Within SevenNet-l3i5 (machine-learned potential), Sc3CuZn2CdSi2 in Amm2 is found to have a shear modulus (Hill average) of 34.02 GPa, a Young's modulus (Hill average) of 91.13 GPa, a highest zone-centre vibration of the computed cell of 286.6 cm⁻¹, an energy of mixing from Sc3CuZn3Si2 and Sc3CuCd3Si2 in the P-62m structure of 3.112 meV/atom, a Poisson's ratio (Hill average) of 0.339 and a longitudinal speed of sound in a polycrystal of 5.138 km/s. Ga6Te4SeS in Cm was studied in r2SCAN+D3(BJ), where its mean electron mass equals 0.32 electron masses. A Pt dopant on a Sn site (Pt_{Sn}) in stannite Cu2CdSnS4 (site fraction 1/5) was studied in PET-OMat-S (machine-learned potential), where its substitution energy equals 1.77 eV. Within r²SCAN, CoCu3In6 in P3m1 is found to have an energy of formation of 0.00 eV per atom. Rb3Tl3Cl2Br4 in Cm was studied in HSE, where its computed band gap equals 4.07 eV. Within r2SCAN+rVV10, an Ag dopant on a Zr site (Ag_{Zr}) in ordered Zr0.5Ti0.5Se2 in P2/m (site fraction 1/4) is found to have a density of states within about 0.4 eV of the Fermi level of 0.293 states/eV per atom. Na substituting for Rb in RbEuAsS3 in P21/c (1 in 4) was studied in MS-PBEl, where its net spin moment of the cell equals 28 μB and its largest spin moment on one atom equals 6.610 μB. A neutral W monovacancy (V_{W}) in WAl3 in Pmm2 (cell size N_atoms = 32) was studied in r2SCAN+SOC, where its density of states within about 0.4 eV of the Fermi level equals 0.276 states/eV per atom.